| formula | space group | functional | wavelength (dip in reflectance) [nm] | reflectance (dip in reflectance) [%] |
|---|---|---|---|---|
| LaAu5 | F-43m, No. 216 | r2SCAN | 570 | 40 |
| Ni4Al3Si | P4/mmm, No. 123 | r2SCAN | 670 | 35 |